Calculated properties

At the PBEsol on HSE06 geometries level, gallium substituting for zirconium adjacent to nitrogen substituting for oxygen (GaZr–NO) in monoclinic zirconia [P2₁/c] (charge +1, spin 1/2, on the O site with 3 Zr at a mean 2.09 Å, about C1 symmetry, nucleus: Zr with 7 O at 2.02 to 2.37 Å, 3.29 Å from the atom with the most spin) (remark: this charge is never the stable one; the isotropic part is numerically unsure by about 3 MHz; the isotropic part lacks core polarization) shows an isotropic ⁹¹Zr hyperfine coupling a of -8.84 MHz.
At the DFT-HSE06 level, gallium substituting for hafnium adjacent to the oxygen vacancy (GaHf–VO) in ordered Hf₀.₅Zr₀.₅O₂ [Pc] (polar orthorhombic phase, Hf and Zr in alternate (001) planes, charge 0, spin 1/2, on the O site with 2 Hf and 1 Zr at a mean 2.11 Å, about C1 symmetry, nucleus: Zr with 6 O at 2.01 to 2.19 Å, 3.98 Å from the atom with the most spin) (remark: this charge is never the stable one; the isotropic part is numerically unsure by about 3 MHz; the isotropic part lacks core polarization) shows an isotropic ⁹¹Zr hyperfine coupling a of -17.0 MHz.